[r²SCAN] AlGe₂N₄ (I-42d): vF (rms) = 3.72 10⁵ m/s, ħω_p,a = 2.28 eV, b-axis plasma energy ħω_p = 2.28 eV, plasma energy along the c direction = 2.28 eV
[r²SCAN] Y₄Ga₂N (I4/mmm): theoretical density = 5.18 g/cm^3, formation energy with respect to competing phases = 83 meV/atom, cohesive energy of the solid = 4.79 eV per atom, total DOS at the Fermi energy = 0.44 per eV per atom
[r²SCAN] LiSi₂C₂ (R-3m): compression modulus = 100 GPa
[HSE06] Ta₂Fe₄GaAl (P4/mmm): calculated direct gap Eg^dir = 1.78 eV
[r²SCAN] CeHf₃Zr₄O₁₆ (I-4m2): magnetic moment per atom = 0.0 μB/atom
[HSE06] LaCoTeO₆ (P6₃22): calculated direct gap Eg^dir = 4.63 eV
[r²SCAN] CrFe₃Si₄ (R3): shear modulus μ = 134 GPa, Young's modulus of elasticity = 326 GPa
[r²SCAN] CaZn₂Al₂Ge₂ (P-3m1): compression modulus = 63 GPa